Computed values

[DFT-PBEsol] Cd4P7Te (P1), middle pair: defect pairing energy (negative when pairing is favourable) = -0.592 eV
[SevenNet-0 (machine-learned potential)] Mn6Co6WGe5 (P-62m), middle pair (remark: doubtful: the cell, or its vacuum, may be too small for this result): defect pairing energy (negative when pairing is favourable) = 0.142 eV